DFT results

Crystal; Symmetry; Functional; Tc within anisotropic Migdal-Eliashberg theory at the r2SCAN level [K]
Sm2Pt3Ga5; Ibam; anisotropic Eliashberg theory in r2SCAN; 1.9
PaAs2; No. 129; anisotropic Eliashberg theory in r2SCAN; 0.7
Pt2SnBi; No. 187; anisotropic Eliashberg theory in r2SCAN; 0.4
Pt2CuAl; P4/mmm; anisotropic Eliashberg theory in r2SCAN; 0.0
AlHf4N3; No. 194; anisotropic Eliashberg theory in r2SCAN; 0.7
Ca3Cu4Si4; No. 71; anisotropic Eliashberg theory in r2SCAN; 0.5
ZrW7; No. 123; anisotropic Eliashberg theory in r2SCAN; 0.0
ZrNbRh6; No. 225; anisotropic Eliashberg theory in r2SCAN; 0.0